Compound  Theory  Result
phosphorus replacing silicon at site 1 (surrounded by 2 Ge and 2 Si) in atomic layer 1 of sample 2 of an amorphous Ti₀.₃₃(Si,Ge)0.67 contact on Si₀.₅Ge₀.₅  r2SCAN (our DFT code, unrelaxed, k points: 2)  bulk-to-site segregation energy -0.84 eV; electron SBH shift -0.309 eV
P for Si in plane 5 (site 8, with 4 Si as neighbours) at a contact of amorphous Ti0.50Si0.50 on Si, wide sample 1  r2SCAN (our DFT code, unrelaxed, cells: 2)  bulk-to-site segregation energy -0.22 eV; electron SBH shift -0.418 eV
B-doped a-Ti₀.₅₀Si₀.₅₀/Si contact (sample 1, dopant on Si site 1 in plane 4, with 4 Si neighbors)  r2SCAN (VASP, relaxed, cells: 2)  bulk-to-site segregation energy -0.91 eV; electron SBH shift 0.568 eV; dopant-induced volume change ΔV -12.2 Å^3